## monoclinic In5S7(203) slab (space group C2/m, No. 12)
r2SCAN results
surface formation energy: 0.22 J/m²

## orthorhombic ScRh3Ga2 (space group Cmmm, No. 65)
r2SCAN results
density: 9.49 g/cc
signed distance to the hull of all other phases (positive above): 30 meV atom⁻¹
E_coh per atom: 5.25 eV per atom
N(EF): 0.31 per eV per atom

## triclinic Se8S (space group P1, No. 1)
r2SCAN results
total magnetic moment per atom: 0.00 Bohr magnetons per atom

## BeAl2S4 (space group Fd-3m)
HSE06 results
computed smallest direct gap: 3.21 eV